Computed values

Q: What does PBEsol give for ordered Mg0.25Hg0.75S (space group P3m1, No. 156)?
A: The lowest zone-centre optic mode frequency (negative when imaginary) is 22.72 cm⁻¹.

Q: What does HSE06 give for ordered Ba0.8Sr0.2Te (space group R-3m, No. 166) (uniaxial strain ε = +1.2% along [0001])?
A: The V/N is 42.6 Å3/atom.

Task: estimate the PBEsol result for Cu2CdGeTe2Se2 (space group Fmm2).
Answer: polycrystalline transverse sound velocity 1.929 km s⁻¹ and θD from the mean sound velocity 219.7 K

Task: estimate the rVV10 result for LiTcCl6 (space group C2/m, No. 12).
Answer: V/N 22.2 Å3/atom